Calculated properties

formula, symmetry, system, functional, remark, result
orthorhombic As2In4PSb, Pmm2, (001) in-plane biaxial strain of +2.4%, PBEsol, -, "energy relative to the unstrained cell 6.943 meV/atom; mean in-plane stress, positive in tension 1.524 GPa"
rhombohedral Eu2OTe, R-3m, uniaxially strained by +1.6% along [11-20], MACE-MPA-0 (machine-learned potential), -, "energy relative to the unstrained cell 0.592 meV/atom; uniaxial stress, positive in tension 0.464 GPa"
alpha-quartz O2Si, P3_221, (0001) in-plane biaxial strain of -1%, WC, -, "energy relative to the unstrained cell 0.690 meV/atom; mean in-plane stress, positive in tension -0.788 GPa"
monoclinic Ge7Sn5, C2, (010) in-plane biaxial strain of +3%, MACE-MPA-0 (machine-learned potential), -, "energy relative to the unstrained cell 7.366 meV/atom; mean in-plane stress, positive in tension 1.494 GPa"
baddeleyite-type TiO2, P21/c, +1% biaxial strain in the (100) plane, HSE06, doubtful: it includes the strain energy of another functional's geometry, energy relative to the unstrained cell 1.727 meV/atom
monoclinic Ba2Cd3Li2Sn3, Cm, (100) in-plane biaxial strain of -1.5%, PBEsol, "doubtful: the k-mesh, or the interpolation on it, may be too coarse", "energy relative to the unstrained cell 1.834 meV/atom; mean in-plane stress, positive in tension -0.541 GPa"
ZrTiSeS3O2, -, "sheet, +4% biaxial strain in its plane", PET-OMat-S (machine-learned potential), -, "energy relative to the unstrained cell 21.21 meV/atom; mean in-plane stress, positive in tension 3.647 N/m"
rhombohedral LiNaO6TaV, R3, (11-20) in-plane biaxial strain of +2.4%, PET-OMAD-S+D3(BJ) (machine-learned potential), -, "energy relative to the unstrained cell 8.136 meV/atom; mean in-plane stress, positive in tension 5.035 GPa"
Ba2TiSnO6, P4/mmm, "-2.25% biaxial strain in the (001) plane, other dimensions held", PET-OMat-S (machine-learned potential), -, "energy relative to the unstrained cell 16.73 meV/atom; mean in-plane stress, positive in tension -9.149 GPa"
hexagonal AsI2Sr2Tl, P-6m2, "+2.25% biaxial strain in (0001), no Poisson relaxation", PBE, -, "energy relative to the unstrained cell 6.068 meV/atom; mean in-plane stress, positive in tension 1.121 GPa"
orthorhombic Ag2BrCl, Imma, (001) in-plane biaxial strain of +2.4%, GFN1-xTB (tight binding), -, "energy relative to the unstrained cell 3.631 meV/atom; mean in-plane stress, positive in tension 1.028 GPa"
h-BN, -, (0001) in-plane biaxial strain of +0.75%, GFN1-xTB (tight binding), -, "energy relative to the unstrained cell 3.404 meV/atom; mean in-plane stress, positive in tension 7.794 GPa"